DFT results

Formula	Case	Functional	Result
Sc-substituted wurtzite GaN (41.7% cation-site substitution)	(0001) film, +3% biaxial strain, Ga₂₈Sc₂₀N₄₈ SQS cell, homogeneous polarization switching via the h-BN-like structure	LDA	spontaneous polarisation along c, taken as half the switched charge 89.3 μC/cm2
wurtzite GaN with Y on 8.33% of the cation sites	(0001) film at +3% biaxial strain, one quasi-random Ga44Y4N48 cell, uniform polarization reversal through the layered hexagonal structure	r2SCAN+rVV10	spontaneous polarisation along c, taken as half the switched charge 115.2 μC/cm2; mean anion displacement relative to the cations 1.142 angstrom; effective charge of an anion over its travel -3.09 e
wurtzite AlN co-doped with Mg on 4.17% of cation sites and O on 4.17% of anion sites	zero stress, one Al₄₆Mg₂N₄₆O₂ SQS supercell, coherent switching path through the planar layered-hexagonal structure	PBEsol	spontaneous polarisation along c, taken as half the switched charge 130.4 μC/cm2
Ga-substituted wurtzite Al₀.₇₅Sc₀.₂₅N (25% cation-site substitution)	zero stress, one Al₂₄Sc₁₂Ga₁₂N₄₈ SQS supercell, coherent switching path through the planar layered-hexagonal structure	LDA	spontaneous polarisation along c, taken as half the switched charge 120.9 μC/cm2
B-substituted wurtzite GaN (8.33% cation-site substitution)	(0001) film, +3% biaxial strain, Ga₄₄B₄N₄₈ SQS cell, homogeneous polarization switching via the h-BN-like structure	LDA	spontaneous polarisation along c, taken as half the switched charge 129.8 μC/cm2
wurtzite AlN with 16.7% Y on the cation sublattice, the Y atoms filling neighboring basal planes in turn	stress-free conditions, Al₄₀Y₈N₄₈ computational cell, concerted polarization reversal of the whole cell via the layered hexagonal geometry	LDA	spontaneous polarisation along c, taken as half the switched charge 125.7 μC/cm2
Ga-substituted wurtzite Al₀.₆₇Sc₀.₃₃N (8.33% cation-site substitution)	(0001) film, +1% biaxial strain, Al₂₈Sc₁₆Ga₄N₄₈ SQS cell, homogeneous polarization switching via the h-BN-like structure	r2SCAN	spontaneous polarisation along c, taken as half the switched charge 105.5 μC/cm2
Gd-substituted wurtzite Al₀.₈₃Sc₀.₁₇N (16.7% cation-site substitution)	zero stress, one Al₃₂Sc₈Gd₈N₄₈ SQS supercell, coherent switching path through the planar layered-hexagonal structure	r2SCAN+rVV10	spontaneous polarisation along c, taken as half the switched charge 108.9 μC/cm2; mean anion displacement relative to the cations 1.104 angstrom; effective charge of an anion over its travel -2.98 e